formula & space group & theory & result \\
\hline
monoclinic BaAm(PO$_{4}$)$_{2}$ & C2/c, monoclinic & DFT-r2SCAN & site moments (Am) 4.80 μB \\
tetragonal KSrF$_{4}$ & I4$_{1}$/amd, tetragonal & DFT-r2SCAN & site moments (F) 0.26 μB \\
monoclinic Ba$_{2}$CeYO$_{6}$ & P2$_{1}$/c, monoclinic & DFT-r2SCAN & site moments (Ce) 0.05 μB \\
triclinic BaCu(SeO$_{4}$)$_{2}$ & P-1, triclinic & r²SCAN+U & site moments (Cu) 0.77 μB \\
monoclinic CuCrV$_{4}$O$_{12}$ & C2, monoclinic & r²SCAN+U & site moments (Cu) -0.05 μB; site moments (Cr) 2.37 μB \\
trigonal SrCeNi$_{2}$P$_{2}$ & P-3m1, trigonal & DFT-r2SCAN & site moments (Ce) 0.51 μB; site moments (Ni) -0.05 μB \\
TlCuMnCl5 & C2/c & r²SCAN+U+rVV10 & site moments (Cu) -0.52 μB; site moments (Mn) 4.36 μB \\
triclinic Ca$_{4}$Al$_{3}$CrSiBO$_{14}$ & P1, triclinic & r²SCAN+U & site moments (Cr) 1.47 μB \\